## (110) orthorhombic La2YAlO6 surface (space group Cmc2_1)
r2SCAN+rVV10 results
semilocal ionisation potential IP = E_vac − E_V: 4.81 eV
electron affinity χ from a semilocal functional: 0.33 eV